Simulation summary

1. WMoSe4 [P-6m2], Bi substituting for Se (next to 3 W), 1 in 16: r²SCAN (remark: doubtful: the moment doesn't fit the electron count, so bands are partly filled on this k-mesh) total spin moment per cell 0.857 μ_B, largest on-site spin moment 0.090 μ_B
2. GaSe, Pb substituting for Ga in a sheet, under +2% of biaxial strain in its plane, 1 in 18: GGA-PBEsol (remark: doubtful: the moment doesn't fit the electron count, so bands are partly filled on this k-mesh) total spin moment per cell 0.500 μ_B, largest on-site spin moment 0.061 μ_B
3. trigonal In3GaSe4 [P3m1], substitutional Bi on the Se site (site 3 of 4), 1 in every 16 substituted: PW91 (remark: doubtful: the moment doesn't fit the electron count, so bands are partly filled on this k-mesh) total spin moment per cell 0.555 μ_B, largest on-site spin moment 0.122 μ_B
4. monoclinic InGaAl2O6 [Cm], neutral vacancy on the Al sublattice (4-fold site), simulation box of 30 atoms: r2SCAN+D3(BJ) total spin moment per cell 3 μ_B, largest on-site spin moment 0.552 μ_B
5. tetragonal GeSi5N8 [I-4], neutral N interstitial, simulation box of 28 atoms: LDA total spin moment per cell 1 μ_B, largest on-site spin moment 0.436 μ_B
6. trigonal WMoTe4 [P-3m1], substitutional Nb on the W site, 1 in every 6 substituted: LDA (remark: doubtful) total spin moment per cell 0.430 μ_B, largest on-site spin moment 0.093 μ_B
7. tetragonal K2CdSiSe4 [I-4], substitutional Li on the Cd site, 1 in every 4 substituted: PBE+D3(BJ) (remark: doubtful) total spin moment per cell 0.000 μ_B, largest on-site spin moment 0.000 μ_B
8. hexagonal La4MgOS6 [P63mc], neutral Mg-on-La antisite (10-fold site), simulation box of 24 atoms: GGA-PBE (remark: doubtful) total spin moment per cell 0.001 μ_B, largest on-site spin moment 0.000 μ_B
9. tetragonal Cd2SeTe [P-4m2], substitutional As on the Se site, 1 in every 8 substituted: GGA-PBEsol (remark: doubtful) total spin moment per cell 0.001 μ_B, largest on-site spin moment 0.000 μ_B
10. rhombohedral Li2TaNbO6 [R3], substitutional W on the Ta site, 1 in every 4 substituted: GGA-PBE (remark: doubtful) total spin moment per cell 0.333 μ_B, largest on-site spin moment 0.149 μ_B
11. rhombohedral NaLiTaNbO6 [R3], substitutional Mn on the Li site, 1 in every 4 substituted: GGA-PBEsol (remark: doubtful: the moment doesn't fit the electron count, so bands are partly filled on this k-mesh) total spin moment per cell 5.261 μ_B, largest on-site spin moment 4.390 μ_B
12. Co2NiAl [I4/mmm], Pd substituting for Ni, 1 in 8: GGA-PBEsol (remark: doubtful) total spin moment per cell 20.97 μ_B
13. AlGaN2 [Cm], neutral Ga vacancy, under -1% of biaxial strain in the (11-20) plane, 32-atom cell: GGA-PBEsol total spin moment per cell 3 μ_B, largest on-site spin moment 0.441 μ_B
14. trigonal GaAl2PAs2 [P3m1], neutral vacancy on the As sublattice (next to 1 Al and 3 Ga), simulation box of 24 atoms: GGA-PBE (remark: doubtful) total spin moment per cell 0.150 μ_B, largest on-site spin moment 0.015 μ_B
15. cristobalite-type BPO4, substitutional Sn on the P site, 1 in every 5 substituted: GGA-PBEsol total spin moment per cell 1 μ_B, largest on-site spin moment 0.099 μ_B
16. Sr2RuHfO6 [I4/m], F substituting for O (4-fold site), 16.7% F: r²SCAN total spin moment per cell 0.995 μ_B, largest on-site spin moment 0.785 μ_B